Simulation summary

With DFT (r2SCAN), we obtain for BaCa₂Zn₂ [P2₁/m] a magnetic moment of 0.0 μ_B/atom.
With DFT (r2SCAN), we obtain for ZrTiFe [Imma] a logarithmic volume derivative of the magnetic moment of 2.50 and a bulk modulus (K) of 108 GPa.
Calculations on In₅S₄ [Pa3̄] with r²SCAN+rVV10 yield an electron effective mass of 5.80 m_e.
With r²SCAN+U, we obtain for Bi₂Ga₂Cr₂O₉ [Pbam] a mean net atomic charge of Bi from Bader analysis of 1.93 e, a mean net atomic charge of Ga from Bader analysis of 1.97 e, a mean net atomic charge of Cr from Bader analysis of 1.88 e and a mean net atomic charge of O from Bader analysis of -1.28 e.
With DFT (r2SCAN), we obtain for TiCrGe [I4/mmm] a magnetic moment of 0.0 μ_B/atom.
Calculations on Sr₃PtGe₃ [C2/m] with DFT (r2SCAN) yield a formation energy of -0.8 eV/atom.
With r²SCAN+rVV10, we obtain for ReBrCl₃ [C2/m] a V/N of 24 A^3/atom.
With r²SCAN+rVV10, we obtain for C₈H₆Cl₂O₂ [P1̄] an electron effective mass along a direction 10° from the reciprocal axis c* of 1.9 m_e, a conduction-band effective mass at 5° from the a axis of 3.8 m_e and an electron effective mass at 16° from the b axis of 5.9 m_e.
Calculations on UScTc₂ [P4/mmm] with DFT (r2SCAN) yield an ε_1 at 633 nm of 14 and an imaginary part of the relative permittivity at 633 nm of 42.
With DFT (r2SCAN), we obtain for MgHgO2 [C2/c] a mean net atomic charge of Mg from Bader analysis of 1.76 e, a mean net atomic charge of Hg from Bader analysis of 0.83 e and a mean net atomic charge of O from Bader analysis of -1.30 e.
With hybrid DFT (HSE06), we obtain for Na3PO4 [Pmn21] a calculated band-gap energy of 5.8 eV.
Calculations on RbNa₂LaCl₆ [R3] with r²SCAN+rVV10 shifted to the HSE06 gap yield a static index of refraction (electronic only) of 1.61, a high-frequency dielectric constant ε_∞ of 2.58, an optical constant n at 589 nm of 1.62, a birefringence Δn at long wavelengths of 0.006, a birefringence value (Δn) at λ = 589 nm of 0.006 and an Abbe value of 50.
With r²SCAN+rVV10, we obtain for arsenic(III) oxide (As₂O₃) [C2] an in-plane conduction-band effective mass of 1.0 m_e, an electron DOS mass m_de of 1.4 m_e, a N_c at 300 K of 4.3e+19 per cm³, an energy separation between the two lowest conduction bands of 0.72 eV, a m_h of 1.3 m_e and an in-plane hole effective mass m*_h,∥ of 1.0 m_e.
Calculations on D023 MgAg₃ [I4/mmm] with DFT (r2SCAN) yield a L* of 95, a color coordinate a* of -1, a colour coordinate b* of 25 and a C* of 25.
With r²SCAN+U, we obtain for Rb₂Pu₃VO₁₂ [C2/m] a Rb 4p orbital occupancy per atom of 6.0, a DOS-weighted average of E − E_VBM over occupied Rb 4p states of -9.97 eV, a Pu 6d orbital occupancy per atom of 1.5, a DOS-weighted average of E − E_VBM over occupied Pu 6d states of -3.80 eV, a Pu 5f orbital occupancy per atom of 4.7 and a DOS-weighted average of E − E_VBM over occupied Pu 5f states of -1.91 eV.
With DFT (r2SCAN), we obtain for NbV₂WMo₅ [Cmc2₁] a Nb 4d PDOS at E_F (states/eV/Nb atom) of 0.41, a V 3d PDOS at E_F (states/eV/V atom) of 0.65, a W 5d PDOS at E_F (states/eV/W atom) of 0.31 and a Mo 4d PDOS at E_F (states/eV/Mo atom) of 0.38.
Calculations on LaTeBr [Pnma] with r²SCAN+rVV10 yield a c-axis hole mass m_h,c of 0.36 m_e, a hole mass along the b-axis of 1.0 m_e and a hole eff. mass (a direction) of 1.9 m_e.
With r²SCAN+rVV10, we obtain for Rb₂ZrTiS₅ [Cmc2₁] a hole eff. mass (a direction) of 4.3 m_e, a hole mass along the b-axis of 11 m_e and a c-axis hole mass m_h,c of 16 m_e.
With r²SCAN + SOC, we obtain for PbNbF7 [P21/m] a valence-band spin-splitting energy of 0.00 meV, a k-linear spin-splitting coefficient of the valence band of 0.00 eV Å, a magnitude of the conduction-band spin splitting of 0.00 meV and a conduction band spin splitting parameter α_c of 0.00 eV Å.
Calculations on LaFe₆Sn₆ [P6/mmm] with DFT (r2SCAN) yield a Fe-projected spin moment magnitude from a calculation with spin-orbit coupling of 2.85 μ_B.
With r²SCAN+U, we obtain for lithium nickelate (LiNiO₂) [P2₁/c] a spacing between the uppermost valence band and the next one of like spin of 0.01 eV.
With r²SCAN+U, we obtain for AgCrF₄ [P2₁/c] a formation energy of -2.4 eV/atom.
Calculations on CsRb₂Au₃P₂ [R3̄m] with r²SCAN+rVV10 yield a mean net atomic charge of Cs from Bader analysis of 0.77 e, a mean net atomic charge of Rb from Bader analysis of 0.77 e, a mean net atomic charge of Au from Bader analysis of -0.37 e and a mean net atomic charge of P from Bader analysis of -0.61 e.
With DFT (r2SCAN), we obtain for RuRhPt [Imm2] a mean net atomic charge of Ru from Bader analysis of 0.32 e, a mean net atomic charge of Rh from Bader analysis of 0.02 e and a mean net atomic charge of Pt from Bader analysis of -0.35 e.
Calculations on scheelite-type europium(II) tungstate with DFT (r2SCAN) yield a magnetic moment of 1.2 μ_B/atom.
With r²SCAN+rVV10, we obtain for LiAlP2Se6 [C2] an electron effective mass of 0.94 m_e.
With DFT (r2SCAN), we obtain for Mg₂Ag₄Zn₃ [C2/m] an ε_1 at 633 nm of -11 and an imaginary part of the relative permittivity at 633 nm of 11.
Calculations on Ti₄AlGe₇ [I4̄m2] with DFT (r2SCAN) yield a calculated band-gap energy of 0.0 eV.
Calculations on BaTiTe₃ [P6₃/mmc] with r²SCAN+rVV10 yield a principal EFG component V_zz at the Ba site of 2.22 ×10²¹ V/m², a quadrupole asymmetry parameter for barium of 0.00, a magnitude of e²qQ/h at the Ba site of 12.7 MHz, a max. NQR freq. (Ba) of 6.33 MHz, a principal EFG component V_zz at the Ti site of -2.86 ×10²¹ V/m² and a quadrupole asymmetry parameter for titanium of 0.00.
Calculations on LaMg₂CuAu₄ [R3̄m] with DFT (r2SCAN) yield a V/N of 20 A^3/atom.
Calculations on KBa₂Ga₂F₁₁ [I4/mmm] with DFT (r2SCAN) yield an E(VB) − E(VB−1) of 0.00 eV.
Calculations on Fe2NiPtN [P4/mmm] with DFT (r2SCAN) yield an elastic constant C11 of 349 GPa, an elastic constant C12 of 137 GPa, an elastic constant C13 of 157 GPa, an elastic constant C33 of 378 GPa, an elastic constant C44 of 90.5 GPa and an elastic constant C66 of 20.0 GPa.